Calculated properties

## bare (100)-oriented copper surface, O atom (in CO; bonded to C) of the adsorbed product of the step CoCp(CO)2 → Co(C5H5)(CO)* + CO*, θ = 0.99 nm⁻²
PBEsol ΔSCF on r2SCAN+rVV10 geometries results
remark: its lab check passed, but had no case like this; the product may have lower forms
E_B(O 1s) (E_F = 0, calibrated to one experimental line): 531.23 eV

## beta-gallia (C2/m, #12), pair made of a H interstitial and substitutional Zn on the Ga site (H_i–Zn_Ga), gallium site having 4 oxygen neighbours, mean distance 1.84 Å, excess of spin-up over spin-down worth 1 μB at charge +1 and 0 μB at charge 0
DD-r2SCAN results
remark: such values missed their lab check
ΔE_rel at q = +1, initial geometry q = 0: 1.19 eV
Huang–Rhys S of the final charge state +1 after a vertical transition at the geometry of charge state 0: 31
effective phonon energy at charge +1, +1/0 configuration coordinate: 32 meV
ΔE_rel at q = 0, initial geometry q = +1: 1.44 eV
Huang–Rhys S of the final charge state 0 after a vertical transition at the geometry of charge state +1: 34
effective phonon energy at charge 0, +1/0 configuration coordinate: 38 meV

## Al4Sb3As (P-43m), Bi incorporated on the Al sublattice, ordered alloy
DD-RSH-CAM results
remark: spin-orbit coupling matters here, and is left out
transition level ε(+1/0) measured from the VBM: 0.63 eV
transition level ε(+1/0) measured down from the CBM: 0.84 eV

## Mo(110) with no preadsorbed species, band of the Ga-C stretch of CH3 bonded to Ga (one mode per cell) at the reacting site after the step GaMe3 → GaMe2* + Me*, 1.1 nm² surface cell
r2SCAN+rVV10 results
remark: such values missed their lab check in r2SCAN+rVV10; the product may have lower forms
ν̃_harm: 549 cm^-1
harmonic frequency with H replaced by D: 505 cm^-1

## HfZrO4 (Pc), Al on Zr's site next to interstitial H, net spin 1 μB at charge -1 and 0 μB at charge -2, in a metastable form at charge -2
HISS results
remark: one charge is never the lowest (negative U); the host also self-traps holes; such values missed their lab check
FWHM at 0 K of the luminescence from hole capture by a centre of charge -2: 0.51 eV

## *(CH3)2NNH2 → *CH3N(CH2)NH2 + *H on Ru(0001) predosed with chlorine to 5.9 atoms nm⁻², supercell area of 1.02 nm²
harmonic transition-state theory on RPBE//rev-vdW-DF2 results
remark: any barrier to entering the layer is left out; may be too fast, as any rise to the separated fragments isn't counted
decadic logarithm of the reactive sticking coefficient at 300 °C in the absence of blocking by the layer: -11.9

## acid dissociation [TiCl(H2O)5]²⁺ ⇌ [TiCl(OH)(H2O)4]⁺ + H⁺ in water
ωB97M-V/C-PCM//B3LYP-D4 with no outer waters and a literature proton hydration energy results
remark: the same calculation in ωB97M-V/SMD missed its lab check
dissociation constant (pKa, 25 °C): -10.0

## Al(acac)(CH3)2 adsorbed on Al-terminated Ni2Al3(10-11), acac: acetylacetonate
rev-vdW-DF2 results
remark: this method missed its lab check
chemisorption or physisorption energy (negative if bound): -2.73 eV
formation energy relative to Al(s), CH4(g), H2O(g) and H2(g): 1.95 eV

## HfO2 (Pca21), Sr on Hf's site next to Y on Hf's site, in its lowest form at each charge
hybrid DFT (HSE06) results
remark: the pair may not be bound; not checked against measurements
lowest principal elastic dipole moment at charge -3 and E_F = E_v (positive sign: defect expands the lattice): 23.2 eV
elastic dipole P_mid (intermediate eigenvalue, positive for outward expansion of the crystal), charge -3, E_F = VBM: 32.5 eV
maximum eigenvalue of the elastic dipole tensor P_ij for q = -3 and E_F = E_VBM (positive = expansive): 43.1 eV

## Ni2Si (Pnma), dissolved Sc, rich limits set by the pure elements or spontaneous vacancies, ignoring other compounds
PBEsol on r2SCAN geometries results
remark: the same calculation in r2SCAN missed its lab check
equilibrium E_a for Ni-vacancy-assisted diffusion from the ground-state site, Ni-rich: 4.44 eV
Q (V_Ni mechanism, equilibrium, Si-rich, from the most stable site): 1.83 eV

## α-bismuth(III) telluride, substitutional Si on the Te site (Si_Te), using pure-element chemical potentials, for the 6c site with 3 Bi and 2 Te contacts averaging 3.36 Å
rev-vdW-DF2 with HSE06 band edges results
remark: not checked against measurements
formation energy (E_F = E_g/2): 2.14 eV
equilibrium charge state for a mid-gap Fermi level: -2 e

## alpha-cristobalite SiO2 (101) surface, single silanol coverage 4.9 /nm², reaction O-H* + Co(iPr-amd)2 → O-Co(iPr-amd)* + HiPr-amd (first ligand exchange; iPr-amd = N,N'-diisopropylacetamidinato), 1.63 nm² supercell
ωB97M-V//r2SCAN+rVV10 results
remark: r2SCAN+rVV10 missed its lab check on barriers; a spin crossing wasn't calculated
transition-state energy relative to the separated reactants: -1.12 eV
E_a,rev (from adsorbed products): 0.94 eV
energetic span of the reaction path, desorption included (largest rise from any state to a later one): 1.45 eV

## bixbyite In2O3 (Ia-3), Sn on In's site next to a vacancy of O, on the In site with 6 O neighbours at a mean 2.19 Å, net spin 1 μB at charge +2 and 0 μB at charge +1
hybrid DFT (HSE06) results
remark: one charge is never the lowest (negative U); the pair isn't bound at some charges; the host also self-traps holes; such energies were too low in their lab check
E_em^vert (h⁺ capture, initial q = +1): 1.20 eV

## aqueous oxidation of the Si-Si bond of SiH3-SiH3 (a cluster model of silicon) by H2O2 with HCl, explicit solvation +3 H2O, 1 M etchant, components pre-bound, alternative to the lowest path located, one-step oxidation
LC-ωPBE-D3(BJ)/SMD//B3LYP-D4 results
remark: this method missed its lab check
effective activation Gibbs energy at 25 °C (maximum rise above the lowest preceding minimum, reactants included): 163.9 kJ/mol

## cobalt (P6_3/mmc, #194), bound vacancy–fluorine pair, FM, with equilibrium vacancies, at 1 bar F2, compound formation neglected
RPBE results
remark: not checked against measurements
log₁₀ c_eq (dissolved F atoms per host atom, T = 100 °C): -13.4
log₁₀ c_eq (dissolved F atoms per host atom, T = 400 °C): -8.8
log₁₀ c_eq (dissolved F atoms per host atom, T = 800 °C): -6.6

## diamond cubic Si (Fd-3m), Ge on Si's site next to interstitial Cl, net spin 0 μB at charge +1 and 1 μB at charge 0
DFT (r2SCAN) results
remark: the pair isn't bound at some charges; depends on the cell's size; this method missed its lab check
transition level ε(+1/0) measured from the VBM: 0.74 eV
transition level ε(+1/0) measured down from the CBM: 0.03 eV

## cubic yttrium(III) oxide (Ia-3, #206), pair made of a H interstitial and an O vacancy defect (H_i–Vac_O), charge -1, C1 symmetry, local vibrational mode: the 3rd highest of 3
PBEsol at r2SCAN's lattice results
ν_harm: 996 cm^-1

## β-Si3N4(0001) with surface densities of 6.0 NH2/nm² and 6.0 NH/nm², etch step (*N)2Si(OH)2 + H2O(g) + NH3(g) → (*N)Si(OH)3 + *NH + NH3(g) (H2O breaking the Si-N back bond, with NH3 as the proton's relay; once the site has reacted with 1 H2O; the site also has a dative bond to *NH2), 1.50 nm² supercell
r2SCAN+rVV10 results
zero-point contribution to E_coads of both molecules before reaction: 0.18 eV

## Ti2CN (I4_1/amd, #141), Sc diffusing by the vacancy mechanism, ordered compound, not a random alloy, X_Ti–V_Ti pair (X = migrating atom)
RPBE on r2SCAN geometries results
remark: the same calculation in r2SCAN missed its lab check; diffusion in real samples may be far faster
equilibrium-vacancy diffusion activation energy with μ_Ti set to bulk Ti: 9.41 eV

## thermal ALD of TaN on N-terminated ε-TaN(10-11) from Ta(CH3)3Cl2, then (CH3)3CNH2, doses: 10 Pa for 2 s then 100 Pa for 10 s, with 5 s purges
a mean-field microkinetic model on RPBE//rev-vdW-DF2 (worse than guessing on published processes) results
remark: this model missed its lab check; the model lacks some of a nitride's states, so a lack of growth may be false; growth from the precursor alone may be false; the model has no sink for the precursor's carbon, so any that stays limits growth; no growth of TaN, with solid C favoured; that may be false, as this functional puts deposition too far uphill; not yet steady
net N GPC at 400 °C: 0.00 atoms/nm²
net Ta GPC at 400 °C: 0.0085 atoms/nm²

## rearranged amorphous Al2O3 with F, one impact of a neutral 50 eV Ar atom, normal incidence, aimed 0.1 Å from the highest Al atom, on a line passing 0.84 Å from an F 1.3 Å above the top and 0.10 Å from an Al at the top, slab at 0 K
r2SCAN molecular dynamics results
remark: one trajectory, not a mean; a learned potential made the glass
maximum F recoil energy in the slab: 20.90 eV

## amorphous Al2O3 on amorphous InGaZnO4, added F atom (bonded to 1 Al at 1.74 Å and 1 Ga at 1.93 Å with an angle of 112°; 1.0 Å into the amorphous Al2O3 from the interface) at an O vacancy with added 2 F (charge 0; 2.4 Å into the amorphous Al2O3 from the interface) in a stack
r2SCAN ΔSCF on HSE06 geometries results
remark: atoms' shifts narrowly missed their lab check; one small model of the interface
core-level F 1s binding energy (on a scale that puts the mean O 1s line of the amorphous Al2O3 at 531 eV, calibrated to one measured line of each element): 686.74 eV

## the aqueous cleavage of the Si-O bond of Si(NH2)2(OH)-OSiH3 (a cluster model of silicon oxynitride) by HO2⁻ (keeping its O-O bond), 3 further explicit waters, etchant at 1 mol/L, an alternative to the lowest path found, associative path
ωB97M-V/SMD//B3LYP-D4 results
remark: this method missed its lab check
effective activation Gibbs energy at 25 °C (maximum rise above the lowest preceding minimum, reactants included): 62.1 kJ/mol

## GaN (0001) slab carrying 0.75 F per top Ga, ligand transfer F* + SiCl4 → Cl* + SiFCl3, which hands Cl to a top Ga atom (originally bonded to 3 N and 3 F), 1.40 nm² supercell
HSE06-D3(BJ)//r2SCAN+rVV10 results
remark: r2SCAN+rVV10 missed its lab check on barriers; a higher saddle may lie on the way; a lower path may exist; other bonds change too; the polar slab has an unscreened field
ΔE‡ relative to the adsorbed state: 0.18 eV
transition-state energy relative to the separated reactants: -0.82 eV
reverse reaction barrier with an intermediate as the initial state: 1.01 eV
effective barrier including desorption, defined as the largest rise from any state to a later state: 1.00 eV

## N2O adsorbed on Ir(111) precovered with 1.9 (Cp) per nm², 1.61 nm² cell
rev-vdW-DF2 results
remark: the layer rearranges into a lower form than its reference
nearest-neighbour N_ads–Ir_surf distance: 2.01 Å
nearest-neighbour O_ads–Ir_surf distance: 2.06 Å
N–N bond length in the adsorbate: 1.22 Å
adsorbate N–O bond length: 1.36 Å

## amorphous In-Ga-Zn-O (In:Ga:Zn = 2:3:1), Ga atom (bonded to 4 O; 2.47 Å from the defect) at an O vacancy holding one H (charge +1; as H on metal; the missing O was bonded to 1 In and 2 Ga; nearest metals Ga at 1.8 Å, In at 2.2 Å, Ga at 2.5 Å, Ga at 3.4 Å and Ga at 3.8 Å)
DFT (r2SCAN) results
remark: not checked against measurements; a learned potential made the glass; without the cell's charged background, about 0.2 eV higher per unit of positive charge; with the core hole its sign may differ
Ga 1s binding energy shift in the initial-state approximation, relative to the Ga mean in the pristine film: 0.66 eV
Ga 1s binding energy shift in the initial-state approximation, relative to the same atom without the defect: 0.22 eV

## amorphous In-Ga-Zn-O (In:Ga:Zn = 3:2:1), In atom (bonded to 6 O; 3.65 Å from the defect) (the lower in coupling of 2 such) at interstitial H (charge -1; as H on metal; nearest metals Ga at 1.6 Å, Ga at 2.9 Å, In at 3.0 Å, Zn at 3.5 Å and Ga at 3.5 Å)
LAK on r2SCAN geometries results
remark: such values missed their lab check, which had only other elements; a learned potential made the glass; usually not the lowest form at this charge
¹¹⁵In quadrupolar coupling constant C_Q: -113 MHz

## 4H-silicon carbide (P6_3mc, #186), pair made of substitutional O on the C site and substitutional Al on the Si site (O_C–Al_Si), energetically preferred configuration in each charge state
hybrid DFT (HSE06) results
remark: not checked against measurements
formation energy change ΔE_form at the VBM for defect charge +1 and a -1.5% hydrostatic change in cell volume: 23 meV
formation energy change ΔE_form at the VBM for defect charge +1 and a +1.5% hydrostatic change in cell volume: -24 meV
ΔE_form (-2% biaxial strain, (001) plane, q = +1, E_F at VBM): 138 meV
ΔE_form (+2% biaxial strain, (001) plane, q = +1, E_F at VBM): -11 meV
change in defect formation energy at -1% strain under uniaxial stress along [100] for charge state +1, most favorable orientation, Fermi level at the VBM: 79 meV
change in defect formation energy at +1% strain under uniaxial stress along [100] for charge state +1, most favorable orientation, Fermi level at the VBM: 17 meV

## amorphous In-Zn oxide (In:Zn = 5:1), O atom (bonded to 3 In at 2.05 to 2.18 Å), defect-free, quenched sample 4
r2SCAN with semicore states results
remark: such values missed their lab check; a learned potential made the glass
electric quadrupole coupling constant C_Q of the O-17 nucleus: 5.85 MHz

## wurtzite AlN (P63mc), C on Al's site, charge +2, Cs symmetry, local vibrational mode: the 2nd highest of 3
DFT (r2SCAN) results
fractional contribution of the defect's carbon atom to the kinetic energy of the mode: 0.70
highest single-atom kinetic energy fraction of the mode among 3 N neighbors at 1.42 Å from the defect C atom: 0.12
KE(N)/KE(mode) for N at 1.42 Å from defect C (2nd highest ratio of 3 such atoms): 0.08
fraction of the mode's kinetic energy on an N atom 1.42 Å from the defect's C (3rd largest fraction among 3 such atoms): 0.04
vibration angle of the defect's C atom with respect to the c-axis: 78 deg

## amorphous InGaO_x (In/Ga = 2/1), Ga atom (bonded to 5 O; 3.78 Å from the defect) at interstitial H (charge -1; as H on metal; nearest metals In at 1.8 Å, In at 1.9 Å, In at 2.9 Å, In at 3.0 Å and Ga at 3.7 Å)
LAK on r2SCAN geometries results
remark: such values missed their lab check; a learned potential made the glass; usually not the lowest form at this charge
⁷¹Ga NMR quadrupolar coupling parameter C_Q: -18.7 MHz

## 2H-MoSe2 (P63/mmc), interstitial Fe
hybrid DFT (HSE06) results
remark: a lower state may be missing; less sure for a partly filled d or f shell; this method missed its lab check
transition level ε(+2/+1) measured from the VBM: 0.47 eV
transition level ε(+2/+1) measured down from the CBM: 0.94 eV